1. α-cristobalite SiO2(101) slab with a surface concentration of 4.9 F atoms per nm², etch step F2(g) → 2 F (near the surface, with no covalent bond to it), with none of the surface's bonds parted, where F isn't free, but shares its unpaired electron with O, 2.0 Å away (the first reaction of F2 near the Si-O back bond of (*O)SiF3; once the site has reacted with 2 HF), periodic surface cell, 1.63 nm² in area: r2SCAN+rVV10 (remark: its electronic state is in doubt) F-F distance at the transition state, a bond that the reaction breaks 1.97 angstrom, lower bound on the imaginary frequency of the transition state 55 cm-1
2. F-terminated Si0.5Ge0.5(100)-(2×1) surface with one F per dimer atom, etch step F2(g) → F (on a further Si and a further Ge) + F (on its neighbour Ge), with the surface's Si-Ge parted (the first reaction of F2 near the Ge-Ge back bond of (*Ge)2(*SiF)GeF), periodic surface cell, 1.22 nm² in area: r2SCAN+rVV10 (remark: one random arrangement of the alloy) F-F distance at the transition state, a bond that the reaction breaks 1.44 angstrom, lower bound on the imaginary frequency of the transition state 136 cm-1
3. silicon (100)-(2×1) with a single fluorine on each dimer atom, etch step F2(g) → F (on a further Si) + F (on its neighbour Ge and a further Si), with the surface's Ge-Si parted (the first reaction of F2 near the Si-Ge back bond of (*Ge)2SiF2; once the site has reacted with 1 F2; Ge in place of two of the site's Si neighbours), periodic surface cell, 1.18 nm² in area: r2SCAN+rVV10 (remark: the saddle may be that of another motion) F-F distance at the transition state, a bond that the reaction breaks 1.41 angstrom, lower bound on the imaginary frequency of the transition state 62 cm-1